First-principles data

At the r2SCAN+rVV10 level, Ba2PtS3 (space group No. 71) shows a real part of the dielectric function at 633 nm of 4.4 and an ε″(633 nm) of 2.1.
According to r2SCAN, L12 Pt3Ga (space group No. 221) has a bulk elastic modulus of 241 GPa.
At the r2SCAN level, Hf2W2C3 (space group C2/m) shows an average interband ε₂ between 800 and 2500 nm of 26.
At the r2SCAN+rVV10 level, C5H9NO2PbS (space group No. 4) shows an average Bader volume of N of 12.9 Å^3, an average Bader volume of H of 5.7 Å^3, an average Bader volume of Pb of 25.3 Å^3, an average Bader volume of C of 7.3 Å^3, an average Bader volume of O of 15.9 Å^3 and an average Bader volume of S of 25.3 Å^3.
At the r2SCAN+rVV10 level, Cu2SiTe3 (space group Fdd2) shows a minimum silicon–tellurium bond distance d_min of 2.51 Å and a minimum copper–tellurium bond distance d_min of 2.53 Å.
At the r2SCAN level, Cu7Si2 (space group P-3m1) shows a volume of 11.7 Å³/atom.
At the r2SCAN+rVV10 level, Cs2Cd2SnTe4 (space group No. 12) shows a Sn 5p PDOS per atom integrated over occupied states of 1.9, a Te 5s PDOS per atom integrated over occupied states of 1.9, a mean energy of the filled tellurium 5s states measured from the valence band edge of -10.83 eV, a Te 5p PDOS per atom integrated over occupied states of 4.9 and a mean energy of the filled tellurium 5p states measured from the valence band edge of -2.11 eV.
At the r2SCAN+rVV10 level, TlAsO3 (space group No. 148) shows a pressure coefficient of the band gap dE_g/dP of -466 meV/GPa, a calculated slope of E_g versus the natural logarithm of volume of 9.08 eV, a calculated derivative of the smallest direct gap with respect to ln V of 3.56 eV and an inverse volume compressibility of 19.5 GPa.
According to r2SCAN + spin-orbit coupling, K2Hg2(SO3)Cl4 (space group No. 11) has a valence-band spin splitting Δ_v of 0.00 meV, a linear-in-k valence-band spin-splitting parameter of 0.00 eV Å, a conduction band spin-splitting energy of 0.00 meV and a conduction-band spin-splitting coefficient α of 0.00 eV Å.
According to r2SCAN, Ba2In4Sn3Ge (space group No. 115) has a bare intraband plasma frequency ħω_p of 5.05 eV, a lowest principal unscreened plasma frequency of 1.30 eV, a lowest plasmon frequency of 10.92 eV, a total solar absorptance of an opaque surface of 39 %, a T_vis of a 10 nm film of 17 % and an energy width ΔE of the hyperbolic window of 0.77 eV.
According to r2SCAN, La2NiAu3Ge4 (space group No. 115) has an ε_2^inter(0.5 eV) of 61, an ε_2^inter(0.75 eV) of 35, an ε_2^inter(1 eV) of 21, an ε_2^inter(1.25 eV) of 20, an ε_2^inter(1.5 eV) of 22 and an ε_2^inter(2 eV) of 19.
According to r2SCAN, Ba3ScNb2O9 (space group No. 164) has a N_5d(E_F) of Ba in states/(eV·Ba atom) of 0.058, a N_3d(E_F) of Sc in states/(eV·Sc atom) of 0.39, a N_4d(E_F) of Nb in states/(eV·Nb atom) of 1.25 and a N_2p(E_F) of O in states/(eV·O atom) of 0.043.
According to r2SCAN, Mg5Pd4Zn4 (space group I4/m) has a second-order elastic constant C16 of 3.3 GPa.
According to r2SCAN, SrMg2CoGa (space group No. 123) has a modulus of the magnesium nuclear quadrupole coupling e²Qq/h of 15.3 MHz, a highest ν_NQR(Mg) of 4.44 MHz, an EFG V_zz (Co) of 0.31 ×10²¹ V/m², an asymmetry parameter of the electric field gradient at Co of 0.00, a modulus of the cobalt nuclear quadrupole coupling e²Qq/h of 3.19 MHz and a highest ν_NQR(Co) of 0.684 MHz.
At the r2SCAN level, Ag2TiTeO6 (space group R3) shows a calculated density of 6.15 g/cc.
At the r2SCAN level, ZrTaSb (space group No. 139) shows a reflectance (λ = 450 nm) of 49 %, a reflectance (λ = 550 nm) of 53 %, a reflectance (λ = 633 nm) of 55 % and a reflectance (λ = 650 nm) of 54 %.